## NaLiZrSe₃ [#12], (001) biaxial strain, ε = +0.8%
GGA-PBEsol results
strain energy: 0.773 meV/atom
direction-averaged in-plane stress σip (positive for tension): 0.704 GPa

## RbO₂Cl [#63], (001) biaxial strain, ε = -1%
DFT-LDA results
strain energy: 0.614 meV/atom
direction-averaged in-plane stress σip (positive for tension): -0.545 GPa

## GeTiO₄ [#9], (100) biaxial strain, ε = -1%
SevenNet-0 (machine-learned potential) results
strain energy: 0.210 meV/atom
direction-averaged in-plane stress σip (positive for tension): -0.127 GPa

## KNaTl₂I₄ [#10], under uniaxial strain of -1.5% in the [100] direction
SevenNet-l3i5 (machine-learned potential) results
strain energy: 0.240 meV/atom
axial stress under uniaxial loading (tensile positive): -0.118 GPa

## BaAl₂Se₂Te₂ [#66], uniaxial [100] strain of +2%, laterally clamped
r²SCAN results
strain energy: 2.903 meV/atom
axial stress under uniaxial loading (tensile positive): 1.398 GPa

## MoSnO₄ [#198], (001) plane strained biaxially by +3%, remaining dimensions unchanged
r²SCAN results
strain energy: 3.671 meV/atom
direction-averaged in-plane stress σip (positive for tension): 1.036 GPa

## L12 Pd₃Sn [#221], (001) biaxial strain, ε = +2.4%
PET-OMat-S (machine-learned potential) results
strain energy: 9.148 meV/atom
direction-averaged in-plane stress σip (positive for tension): 3.450 GPa

## MgZn2O3 [I4/mmm], +2.25% biaxial strain in the (001) plane
r²SCAN-L results
strain energy: 5.543 meV/atom
direction-averaged in-plane stress σip (positive for tension): 4.550 GPa

## ScGaAl₂N₄ [#65], under uniaxial strain of -1.2% in the [100] direction
TM results
strain energy: 1.789 meV/atom
axial stress under uniaxial loading (tensile positive): -4.784 GPa

## Al₅P₂As₂Bi [#160], (0001) biaxial strain, ε = -0.5%
HSEsol results
strain energy: 0.654 meV/atom
direction-averaged in-plane stress σip (positive for tension): -0.823 GPa

## chalcopyrite AgAlS₂ [#122], (001) biaxial strain, ε = +1.2%
PBEsol+D3(BJ) results
strain energy: 1.211 meV/atom
direction-averaged in-plane stress σip (positive for tension): 0.715 GPa

## hexagonal InGaO3 [P63/mmc], -2.25% uniaxial strain along [11-20]
PET-OMat-S (machine-learned potential) results
strain energy: 3.368 meV/atom
axial stress under uniaxial loading (tensile positive): -4.082 GPa

## hexagonal-diamond Ge [#194], uniaxial [11̄00] strain of +2%, laterally clamped
MACE-MPA-0 (machine-learned potential) results
strain energy: 3.993 meV/atom
axial stress under uniaxial loading (tensile positive): 2.656 GPa

## Ge2Sn5Si [Cmm2], +3% biaxial strain in the (001) plane
SevenNet-0 (machine-learned potential) results
strain energy: 10.97 meV/atom
direction-averaged in-plane stress σip (positive for tension): 1.706 GPa

## zinc-blende HgSe [F-43m], -1% uniaxial strain along [111]
DFT-LDA results
strain energy: 0.516 meV/atom
axial stress under uniaxial loading (tensile positive): -0.594 GPa

## delafossite YCuO₂ [#166], strained +4.5% in shear between [112̄0] and [11̄00]
GGA-PBEsol results
strain energy: 5.753 meV/atom
tangential stress: 2.709 GPa

## Cs₂HfCl₄Br₂ [#12], (100) biaxial strain, ε = +3%
GGA-PBEsol results
strain energy: 2.786 meV/atom
direction-averaged in-plane stress σip (positive for tension): 0.385 GPa

## AgCd₂AlTe₄ [#121], (001) plane strained biaxially by +3%, remaining dimensions unchanged
r²SCAN+D3(BJ)-ATM results
strain energy: 16.33 meV/atom
direction-averaged in-plane stress σip (positive for tension): 2.510 GPa

## zinc-blende BP [F-43m], +2% uniaxial strain along [110]
GFN1-xTB (tight binding) results
strain energy: 4.724 meV/atom
axial stress under uniaxial loading (tensile positive): 6.231 GPa

## stannite Cu₂ZnGeS₄ [#121], uniaxial [001] strain of +2.4%, laterally clamped
GGA-PBEsol results
strain energy: 3.682 meV/atom
axial stress under uniaxial loading (tensile positive): 2.669 GPa

## BaCu₂GeSe₄ [#23], (001) biaxial strain, ε = -1.5%
GGA-PBEsol results
strain energy: 2.549 meV/atom
direction-averaged in-plane stress σip (positive for tension): -1.102 GPa

## CdLa3O [Pm-3m], +2% uniaxial strain along [110], other dimensions held
OFR2 results
strain energy: 3.572 meV/atom
axial stress under uniaxial loading (tensile positive): 2.248 GPa

## Zn₂GeTe₄ [#121], uniaxial [100] strain of +1.5%, laterally clamped
r²SCAN results
strain energy: 1.035 meV/atom
axial stress under uniaxial loading (tensile positive): 0.705 GPa

## HfO₂ [#29], under uniaxial strain of -2% in the [010] direction
r²SCAN results
strain energy: 4.883 meV/atom
axial stress under uniaxial loading (tensile positive): -6.791 GPa

## BeNaAgSiSe₄ [#82], uniaxial [110] strain of -2.4%, laterally clamped
MACE-MPA-0+D3(BJ) (machine-learned potential) results
remark: doubtful: it relaxed to a cell whose proportions differ from the given one's by over 8%
strain energy: 2.329 meV/atom
axial stress under uniaxial loading (tensile positive): -1.470 GPa

## Pb3Sn2SeTe4 [I4mm], +1.2% uniaxial strain along [100]
GGA-PBEsol results
strain energy: 0.599 meV/atom
axial stress under uniaxial loading (tensile positive): 0.530 GPa

## RhPt2Zn [Cmmm], -1.5% biaxial strain in the (001) plane
HSEsol results
remark: doubtful
strain energy: 7.559 meV/atom

## BaMgS₂O₈ [#148], (101̄0) plane strained biaxially by +2.4%, remaining dimensions unchanged
SevenNet-0+D3(BJ) (machine-learned potential) results
strain energy: 5.417 meV/atom
direction-averaged in-plane stress σip (positive for tension): 2.650 GPa

## Hg₄ZnSe₂Te₃ [#160], (112̄0) biaxial strain, ε = -1%
r²SCAN results
strain energy: 1.300 meV/atom
direction-averaged in-plane stress σip (positive for tension): -0.682 GPa

## Cu2CdSiS2Te2 [C2], +1% uniaxial strain along [001]
r²SCAN results
strain energy: 0.352 meV/atom
axial stress under uniaxial loading (tensile positive): 0.491 GPa

## In₂AlP₂As [#156], (0001) biaxial strain, ε = -1.5%
r²SCAN results
strain energy: 5.533 meV/atom
direction-averaged in-plane stress σip (positive for tension): -2.418 GPa

## Cd₅S₃Te₂ [#119], under uniaxial strain of -0.75% in the [001] direction
optB88-vdW results
strain energy: 0.109 meV/atom
axial stress under uniaxial loading (tensile positive): -0.147 GPa